Calculated properties

compound  space group  functional  result
neptunium selenide (NpSe)  No. 225  r2SCAN+rVV10  ⟨q_Bader⟩(Np) 1.47 e; ⟨q_Bader⟩(Se) -1.47 e
rubidium cerium actinium sulfide (Rb3CeAc2S6)  No. 12  hybrid DFT (HSE06)  theoretical Eg (direct) 3.24 eV
calcium gallium bismuth arsenide (Ca2GaBiAs)  No. 11  r2SCAN+rVV10  PDOS(EF) of calcium 3d orbitals per eV per atom of Ca 0.28; PDOS(EF) of gallium 4s orbitals per eV per atom of Ga 0.11; PDOS(EF) of gallium 4p orbitals per eV per atom of Ga 0.50; PDOS(EF) of bismuth 6s orbitals per eV per atom of Bi 0.029; PDOS(EF) of bismuth 6p orbitals per eV per atom of Bi 0.45; PDOS(EF) of arsenic 4s orbitals per eV per atom of As 0.006
calcium silver germanide (CaAg3Ge2)  No. 71  DFT (r2SCAN)  cell volume per atom 19.9 Å³/atom
Ba3Sc2Ge4O14  No. 5  hybrid DFT (HSE06)  theoretical Eg (direct) 4.72 eV; theoretical band gap in the presence of spin-orbit coupling 4.69 eV
KAgZnCl5  C2/c  r2SCAN+rVV10  ⟨q_Bader⟩(K) 0.87 e; ⟨q_Bader⟩(Ag) 0.87 e; ⟨q_Bader⟩(Zn) 1.18 e; ⟨q_Bader⟩(Cl) -0.58 e
LiBaClF2  No. 63  DFT (r2SCAN)  energy above the convex hull 62 meV atom⁻¹; E_coh 4.72 eV per atom; density ρ 4.02 g cm⁻³
magnesium nickel cobalt oxide (MgNiCo5O12)  No. 1  r2SCAN+U+rVV10 shifted to the HSE06 gap  theoretical onset–gap separation (E_onset − E_gap) 0.12 eV; direct optical absorption onset E_onset at 10 μm⁻¹ 2.70 eV; α at 589 nm (direct transitions only) 0.00 per μm; maximum theoretical PV efficiency for a 0.5-micrometer-thick absorber (direct absorption only) 10.1 %